DFT results

TASK run on ZrSnO3 [No. 148], two-dimensional crystal, 1-layer (remark: doubtful) finished: electron effective mass m* = 1.67 m₀
DFT (PBEsol) run on KRbSe5 [No. 8] finished: electron effective mass m* = 0.32 m₀
HSE06 hybrid DFT run on GaTaOCl4 [No. 5], two-dimensional crystal, 1-layer finished: electron effective mass m* = 0.74 m₀
HSE06+D3(BJ) run on Na2ZrCl6 (sodium hexachlorozirconate) [No. 148], two-dimensional crystal, 4L (remark: doubtful) finished: electron effective mass m* = 2.43 m₀
DFT-LDA run on Ag2CaGeF8 [No. 65] finished: electron effective mass m* = 0.57 m₀
DFT-LDA run on HgBe3Te4 [No. 215] finished: electron effective mass m* = 0.14 m₀
MVS run on Be8S7O [No. 44] finished: electron effective mass m* = 0.63 m₀
SCAN+rVV10 run on ZnMg3Se4 [No. 121] finished: electron effective mass m* = 0.19 m₀
r2SCAN+D3(BJ) run on HgSe (mercury selenide) [No. 62], two-dimensional crystal, 3L finished: electron effective mass m* = 0.15 m₀
DFT (PBEsol) run on InAlScYN4 [No. 10] (remark: doubtful) finished: electron effective mass m* = 0.43 m₀
rVV10 run on ZnSn2O3 [No. 31], two-dimensional crystal, 2L finished: electron effective mass m* = 0.55 m₀
rev-vdW-DF2 run on GaB5N6 [No. 189] finished: electron effective mass m* = 0.98 m₀